Computed values

formula  symmetry  functional  result
AgPdPtSi  P4mm  r2SCAN  density 12.12 g cm⁻³; mean nearest-neighbour distance 2.603 angstrom; lattice parameter along the a axis 2.902 angstrom; cell length c 7.117 angstrom; average distance from the Si site to its 12 nearest neighbors 2.637 angstrom
Cd2Ca3Se4Te  Cm  r2SCAN  density 4.963 g cm⁻³; mean nearest-neighbour distance 2.829 angstrom; lattice parameter along the a axis 13.27 angstrom; length of lattice vector b 5.891 angstrom; cell length c 9.258 angstrom; conventional unit cell angle β 133.2 deg
ZnAu2Al  Cm  r2SCAN  density 12.54 g cm⁻³; mean nearest-neighbour distance 2.616 angstrom; lattice parameter along the a axis 9.083 angstrom; length of lattice vector b 3.342 angstrom; cell length c 4.391 angstrom; conventional unit cell angle β 104.8 deg
TaVSi2P2  P4mm  r2SCAN  density 6.842 g cm⁻³; mean nearest-neighbour distance 2.485 angstrom; lattice parameter along the a axis 3.366 angstrom; cell length c 7.497 angstrom; average distance from the P site to its 9 nearest neighbors 2.700 angstrom
ordered W0.4Mo0.6  R-3m  r2SCAN  density 13.83 g cm⁻³; mean nearest-neighbour distance 2.731 angstrom; lattice parameter along the a axis 4.468 angstrom; cell length c 13.66 angstrom; average distance from the W site to its 14 nearest neighbors 2.916 angstrom
GaTlLi2S4  I-4  r2SCAN  density 3.957 g cm⁻³; mean nearest-neighbour distance 2.354 angstrom; lattice parameter along the a axis 5.656 angstrom; cell length c 10.92 angstrom; average distance from the S site to its 4 nearest neighbors 2.425 angstrom
Cu3In  P-6m2  r2SCAN  density 8.735 g cm⁻³; mean nearest-neighbour distance 2.575 angstrom; lattice parameter along the a axis 2.845 angstrom; cell length c 8.286 angstrom; average distance from the In site to its 12 nearest neighbors 2.817 angstrom
Ag2LaSrSi2  P-3m1  r2SCAN  density 5.648 g cm⁻³; mean nearest-neighbour distance 2.800 angstrom; lattice parameter along the a axis 4.402 angstrom; cell length c 8.732 angstrom; average distance from the Si site to its 3 nearest neighbors 2.544 angstrom